formula & functional & remark & formation energy [eV per atom] \\
\hline
β-zinc tetraborate & vdW-DF-C09 & doubtful: it includes the strain energy of another functional's geometry & -2.51 \\